1. bare α-quartz SiO2(0001) with a siloxane-bridged termination, band of the rock of CH3 bonded to Si (the highest in wavenumber of 3 such; 3 modes per cell) at the reacting site after the step SiMe3(NMe2) → SiMe3* + NMe2*, lateral cell size 1.4 nm²: r2SCAN+rVV10 (remark: the product may have lower forms) contribution of the assigned motion to the band 73 %